Computed values

ZnPb₃Se₄ (space group Pm3̄m) was studied in HSE, where its arithmetic mean of the Voigt and Reuss shear moduli equals 28.97 GPa, its isotropic Young's modulus in the Voigt–Reuss–Hill (VRH) scheme equals 73.53 GPa, its highest zone-center phonon frequency of the computed cell equals 104.9 cm⁻¹, its Poisson's ratio from the Hill-averaged bulk and shear moduli equals 0.269, its longitudinal acoustic velocity (polycrystalline average) equals 3.459 km s⁻¹ and its polycrystalline shear wave velocity equals 1.944 km s⁻¹. Within r²SCAN, SbAlO₃ (space group R3m) is found to have an arithmetic mean of the Voigt and Reuss shear moduli of 55.69 GPa, an isotropic Young's modulus in the Voigt–Reuss–Hill (VRH) scheme of 144.4 GPa, a second-order elastic constant C11 of 282.4 GPa, a second-order elastic constant C12 of 98.34 GPa, a second-order elastic constant C13 of 20.53 GPa and a second-order elastic constant C33 of 238.0 GPa. Within MACE-MPA-0 (machine-learned potential), IrRh₂Al₄ (space group Cmmm) is found to have an arithmetic mean of the Voigt and Reuss shear moduli of 91.60 GPa, an isotropic Young's modulus in the Voigt–Reuss–Hill (VRH) scheme of 234.1 GPa, a Poisson's ratio from the Hill-averaged bulk and shear moduli of 0.278, a longitudinal acoustic velocity (polycrystalline average) of 6.110 km s⁻¹, a polycrystalline shear wave velocity of 3.388 km s⁻¹ and a Debye temperature from elastic constants of 455.2 K. ordered Ta₀.₂₅Nb₀.₇₅Ni₃ (space group Immm) was studied in MACE-MPA-0 (machine-learned potential), where its arithmetic mean of the Voigt and Reuss shear moduli equals 103.6 GPa, its isotropic Young's modulus in the Voigt–Reuss–Hill (VRH) scheme equals 269.5 GPa, its highest zone-center phonon frequency of the computed cell equals 245.2 cm⁻¹, its mixing energy relative to TaNi₃ and NbNi₃ in the I4/mmm structure equals -2.880 meV/atom, its Poisson's ratio from the Hill-averaged bulk and shear moduli equals 0.300 and its longitudinal acoustic velocity (polycrystalline average) equals 6.137 km s⁻¹. V₃Si₅Ge (space group C2) was studied in PET-OMat-S (machine-learned potential), where its arithmetic mean of the Voigt and Reuss shear moduli equals 127.7 GPa, its isotropic Young's modulus in the Voigt–Reuss–Hill (VRH) scheme equals 305.6 GPa, its highest zone-center phonon frequency of the computed cell equals 421.6 cm⁻¹, its mixing energy relative to VSi₂ and VGe₂ in the P6422 structure equals 17.52 meV/atom, its Poisson's ratio from the Hill-averaged bulk and shear moduli equals 0.196 and its longitudinal acoustic velocity (polycrystalline average) equals 8.105 km s⁻¹. BaZnS₂ (space group P4₂/m) was studied in r²SCAN, where its arithmetic mean of the Voigt and Reuss shear moduli equals 14.95 GPa, its isotropic Young's modulus in the Voigt–Reuss–Hill (VRH) scheme equals 38.48 GPa, its second-order elastic constant C11 equals 48.01 GPa, its second-order elastic constant C12 equals 12.99 GPa, its second-order elastic constant C13 equals 22.80 GPa and its second-order elastic constant C33 equals 63.66 GPa. Within rVV10, Sn3Ge5S3Te5 (space group Pm) is found to have an arithmetic mean of the Voigt and Reuss shear moduli of 17.87 GPa, an isotropic Young's modulus in the Voigt–Reuss–Hill (VRH) scheme of 44.30 GPa and a Poisson's ratio from the Hill-averaged bulk and shear moduli of 0.240. Within MACE-MPA-0 (machine-learned potential), Al₂GeO₅ (space group Cmcm) is found to have an arithmetic mean of the Voigt and Reuss shear moduli of 96.20 GPa, an isotropic Young's modulus in the Voigt–Reuss–Hill (VRH) scheme of 246.1 GPa, a Poisson's ratio from the Hill-averaged bulk and shear moduli of 0.279, a longitudinal acoustic velocity (polycrystalline average) of 8.631 km s⁻¹, a polycrystalline shear wave velocity of 4.777 km s⁻¹ and a Debye temperature from elastic constants of 731.3 K. Within PET-OMAD-S (machine-learned potential), Mg₂ZnSi (space group Amm2) is found to have an arithmetic mean of the Voigt and Reuss shear moduli of 28.04 GPa, an isotropic Young's modulus in the Voigt–Reuss–Hill (VRH) scheme of 72.15 GPa, a Poisson's ratio from the Hill-averaged bulk and shear moduli of 0.287, a longitudinal acoustic velocity (polycrystalline average) of 5.429 km s⁻¹, a polycrystalline shear wave velocity of 2.969 km s⁻¹ and a Debye temperature from elastic constants of 372.4 K. Within PET-OMAD-S (machine-learned potential), ordered RhAsTe₀.₂₅Se₀.₇₅ (space group R3) is found to have an arithmetic mean of the Voigt and Reuss shear moduli of 72.72 GPa, an isotropic Young's modulus in the Voigt–Reuss–Hill (VRH) scheme of 185.0 GPa, a highest zone-center phonon frequency of the computed cell of 279.2 cm⁻¹, a mixing energy relative to RhAsTe and RhAsSe in the P213 structure of 17.83 meV/atom, a Poisson's ratio from the Hill-averaged bulk and shear moduli of 0.272 and a longitudinal acoustic velocity (polycrystalline average) of 5.284 km s⁻¹. AuInBi (space group P3m1) was studied in GGA-PBEsol, where its arithmetic mean of the Voigt and Reuss shear moduli equals 13.57 GPa, its isotropic Young's modulus in the Voigt–Reuss–Hill (VRH) scheme equals 38.31 GPa, its second-order elastic constant C11 equals 90.88 GPa, its second-order elastic constant C12 equals 63.45 GPa, its second-order elastic constant C13 equals 65.20 GPa and its second-order elastic constant C33 equals 85.16 GPa. Within EAM (force field), FeCo₅Pd₂ (space group P3m1) is found to have an arithmetic mean of the Voigt and Reuss shear moduli of 55.46 GPa, an isotropic Young's modulus in the Voigt–Reuss–Hill (VRH) scheme of 150.2 GPa, a second-order elastic constant C11 of 247.8 GPa, a second-order elastic constant C12 of 153.3 GPa, a second-order elastic constant C13 of 114.4 GPa and a second-order elastic constant C33 of 288.1 GPa. YLuH₂O₂S₂ (space group Pm) was studied in SevenNet-l3i5 (machine-learned potential), where its arithmetic mean of the Voigt and Reuss shear moduli equals 28.20 GPa, its isotropic Young's modulus in the Voigt–Reuss–Hill (VRH) scheme equals 73.95 GPa, its highest zone-center phonon frequency of the computed cell equals 3614 cm⁻¹, its mixing energy relative to YHOS and LuHOS in the P21/m structure equals 1.431 meV/atom, its Poisson's ratio from the Hill-averaged bulk and shear moduli equals 0.311 and its longitudinal acoustic velocity (polycrystalline average) equals 4.572 km s⁻¹. Within MACE-MPA-0 (machine-learned potential), Co₃Cu (space group P3m1) is found to have an arithmetic mean of the Voigt and Reuss shear moduli of 79.59 GPa, an isotropic Young's modulus in the Voigt–Reuss–Hill (VRH) scheme of 207.9 GPa, a second-order elastic constant C11 of 300.4 GPa, a second-order elastic constant C12 of 144.6 GPa, a second-order elastic constant C13 of 94.50 GPa and a second-order elastic constant C33 of 338.5 GPa. Mo6Ag (space group Fmmm) was studied in PET-OMAD-S (machine-learned potential), where its arithmetic mean of the Voigt and Reuss shear moduli equals 48.32 GPa, its isotropic Young's modulus in the Voigt–Reuss–Hill (VRH) scheme equals 135.4 GPa, its Poisson's ratio from the Hill-averaged bulk and shear moduli equals 0.402, its longitudinal acoustic velocity (polycrystalline average) equals 5.299 km s⁻¹, its polycrystalline shear wave velocity equals 2.149 km s⁻¹ and its Debye temperature from elastic constants equals 290.6 K. Within SevenNet-l3i5 (machine-learned potential), Sc₅InSb₂Te₄ (space group P1) is found to have an arithmetic mean of the Voigt and Reuss shear moduli of 21.71 GPa, an isotropic Young's modulus in the Voigt–Reuss–Hill (VRH) scheme of 56.68 GPa, a highest zone-center phonon frequency of the computed cell of 193.9 cm⁻¹, a mixing energy relative to Sc₃SbTe₂ and In₃SbTe₂ in the C2/c structure of 12.19 meV/atom, a Poisson's ratio from the Hill-averaged bulk and shear moduli of 0.305 and a longitudinal acoustic velocity (polycrystalline average) of 3.712 km s⁻¹. ordered In₀.₅Al₀.₅As₀.₁₂₅P₀.₆₂₅Sb₀.₂₅ (space group P1) was studied in GGA-PBEsol, where its arithmetic mean of the Voigt and Reuss shear moduli equals 32.87 GPa, its isotropic Young's modulus in the Voigt–Reuss–Hill (VRH) scheme equals 84.44 GPa, its highest zone-center phonon frequency of the computed cell equals 419.6 cm⁻¹, its mixing energy relative to In₂Al₂P₃Sb and In₂Al₂As₃Sb in the Cm structure equals 5.175 meV/atom, its Poisson's ratio from the Hill-averaged bulk and shear moduli equals 0.284 and its Vickers hardness predicted by an empirical model equals 4.964 GPa. Within GGA-PBEsol, ordered BeSn₀.₅Si₀.₅As₂ (space group I4̄) is found to have an arithmetic mean of the Voigt and Reuss shear moduli of 48.89 GPa, an isotropic Young's modulus in the Voigt–Reuss–Hill (VRH) scheme of 120.1 GPa, a second-order elastic constant C11 of 121.6 GPa and a second-order elastic constant C12 of 51.13 GPa. BaGeAsP (space group I2₁2₁2₁) was studied in GGA-PBEsol, where its arithmetic mean of the Voigt and Reuss shear moduli equals 20.55 GPa, its isotropic Young's modulus in the Voigt–Reuss–Hill (VRH) scheme equals 53.80 GPa, its highest zone-center phonon frequency of the computed cell equals 360.9 cm⁻¹, its mixing energy relative to BaGeP₂ and BaGeAs₂ in the I4̄2d structure equals 5.869 meV/atom, its Poisson's ratio from the Hill-averaged bulk and shear moduli equals 0.309 and its longitudinal acoustic velocity (polycrystalline average) equals 3.874 km s⁻¹. Within PET-OMat-S (machine-learned potential), ZnW2Cu12 (space group C2/m) is found to have an arithmetic mean of the Voigt and Reuss shear moduli of 46.79 GPa, an isotropic Young's modulus in the Voigt–Reuss–Hill (VRH) scheme of 127.2 GPa, a highest zone-center phonon frequency of the computed cell of 256.4 cm⁻¹, a mixing energy relative to WCu₄ and ZnCu₄ in the R3̄m structure of 21.30 meV/atom, a Poisson's ratio from the Hill-averaged bulk and shear moduli of 0.359 and a longitudinal acoustic velocity (polycrystalline average) of 4.541 km s⁻¹. Ti2Ir3Sn2 (space group R3m) was studied in PET-OMat-S (machine-learned potential) (remark: doubtful: the cell is unstable against strain in DFT), where its arithmetic mean of the Voigt and Reuss shear moduli equals 58.32 GPa, its isotropic Young's modulus in the Voigt–Reuss–Hill (VRH) scheme equals 157.2 GPa, its second-order elastic constant C11 equals 266.7 GPa, its second-order elastic constant C12 equals 152.6 GPa, its second-order elastic constant C13 equals 112.3 GPa and its second-order elastic constant C33 equals 265.6 GPa. Within GGA-PBEsol, InGa₂As₂Sb (space group P1) (remark: doubtful: it relaxed to a cell whose proportions differ from the given one's by over 8%) is found to have an arithmetic mean of the Voigt and Reuss shear moduli of 31.88 GPa, an isotropic Young's modulus in the Voigt–Reuss–Hill (VRH) scheme of 80.71 GPa, a Poisson's ratio from the Hill-averaged bulk and shear moduli of 0.266, a longitudinal acoustic velocity (polycrystalline average) of 4.253 km s⁻¹, a polycrystalline shear wave velocity of 2.401 km s⁻¹ and a Debye temperature from elastic constants of 267.3 K. LaNiCuGa (space group R3m) was studied in PET-OMat-S (machine-learned potential), where its arithmetic mean of the Voigt and Reuss shear moduli equals 25.88 GPa, its isotropic Young's modulus in the Voigt–Reuss–Hill (VRH) scheme equals 69.72 GPa, its second-order elastic constant C11 equals 136.2 GPa, its second-order elastic constant C12 equals 62.77 GPa, its second-order elastic constant C13 equals 52.67 GPa and its second-order elastic constant C33 equals 91.31 GPa. Within MACE-MPA-0+D3(BJ) (machine-learned potential), ordered Mg₀.₁₂₅Zn₀.₈₇₅S₀.₁₂₅Se₀.₈₇₅ (space group Cm) is found to have an arithmetic mean of the Voigt and Reuss shear moduli of 25.25 GPa, an isotropic Young's modulus in the Voigt–Reuss–Hill (VRH) scheme of 66.96 GPa and a Poisson's ratio from the Hill-averaged bulk and shear moduli of 0.326. Within PET-OMat-S (machine-learned potential), ordered Mg₀.₅Zn₀.₅Si₀.₅Ge₀.₅P₂ (space group I4̄) is found to have an arithmetic mean of the Voigt and Reuss shear moduli of 40.59 GPa, an isotropic Young's modulus in the Voigt–Reuss–Hill (VRH) scheme of 102.4 GPa, a second-order elastic constant C11 of 110.2 GPa, a second-order elastic constant C12 of 51.39 GPa, a second-order elastic constant C13 of 53.85 GPa and a second-order elastic constant C33 of 104.4 GPa. K₂AgCoH₆ (space group P3̄m1) was studied in PET-OMat-S (machine-learned potential), where its arithmetic mean of the Voigt and Reuss shear moduli equals 15.79 GPa, its isotropic Young's modulus in the Voigt–Reuss–Hill (VRH) scheme equals 39.78 GPa, its second-order elastic constant C11 equals 42.80 GPa, its second-order elastic constant C12 equals 14.21 GPa, its second-order elastic constant C13 equals 6.44 GPa and its second-order elastic constant C33 equals 130.7 GPa. Within GGA-PBEsol, Li₃AlGa₂S₆ (space group Cm) is found to have an arithmetic mean of the Voigt and Reuss shear moduli of 14.72 GPa, an isotropic Young's modulus in the Voigt–Reuss–Hill (VRH) scheme of 40.95 GPa, a highest zone-center phonon frequency of the computed cell of 468.4 cm⁻¹, a mixing energy relative to LiAlS₂ and LiGaS₂ in the R3m structure of 0.672 meV/atom, a Poisson's ratio from the Hill-averaged bulk and shear moduli of 0.391 and a longitudinal acoustic velocity (polycrystalline average) of 5.249 km s⁻¹. Within PET-OMat-S (machine-learned potential), Ti₂Ni₃ (space group Cmcm) is found to have an arithmetic mean of the Voigt and Reuss shear moduli of 51.04 GPa, an isotropic Young's modulus in the Voigt–Reuss–Hill (VRH) scheme of 138.4 GPa and a Poisson's ratio from the Hill-averaged bulk and shear moduli of 0.356. ordered Cs₀.₇₅Rb₀.₂₅BrF (space group Amm2) was studied in r²SCAN, where its arithmetic mean of the Voigt and Reuss shear moduli equals 7.77 GPa, its isotropic Young's modulus in the Voigt–Reuss–Hill (VRH) scheme equals 20.69 GPa, its mixing energy relative to RbBrF and CsBrF in the I4/mmm structure equals 5.489 meV/atom, its Poisson's ratio from the Hill-averaged bulk and shear moduli equals 0.332, its longitudinal acoustic velocity (polycrystalline average) equals 2.755 km s⁻¹ and its polycrystalline shear wave velocity equals 1.383 km s⁻¹. Within GGA-PBEsol, ordered AgSn₀.₅Si₁.₅As₃ (space group P1) is found to have an arithmetic mean of the Voigt and Reuss shear moduli of 26.49 GPa, an isotropic Young's modulus in the Voigt–Reuss–Hill (VRH) scheme of 70.00 GPa, a highest zone-center phonon frequency of the computed cell of 394.1 cm⁻¹, a mixing energy relative to AgSn₂As₃ and AgSi₂As₃ in the Cc structure of 9.380 meV/atom, a Poisson's ratio from the Hill-averaged bulk and shear moduli of 0.321 and a longitudinal acoustic velocity (polycrystalline average) of 4.411 km s⁻¹. Sr₂Au₄InSi₃ (space group P4̄m2) was studied in PET-OMat-S (machine-learned potential), where its arithmetic mean of the Voigt and Reuss shear moduli equals 25.14 GPa, its isotropic Young's modulus in the Voigt–Reuss–Hill (VRH) scheme equals 67.97 GPa, its second-order elastic constant C11 equals 107.1 GPa, its second-order elastic constant C12 equals 43.04 GPa, its second-order elastic constant C13 equals 70.87 GPa and its second-order elastic constant C33 equals 119.9 GPa. Within PET-MAD-S 1.6 (machine-learned potential), In3AlAs2Sb2 (space group P3m1) is found to have an arithmetic mean of the Voigt and Reuss shear moduli of 24.34 GPa, an isotropic Young's modulus in the Voigt–Reuss–Hill (VRH) scheme of 63.06 GPa, a second-order elastic constant C11 of 82.68 GPa, a second-order elastic constant C12 of 36.20 GPa, a second-order elastic constant C13 of 29.71 GPa and a second-order elastic constant C33 of 107.0 GPa.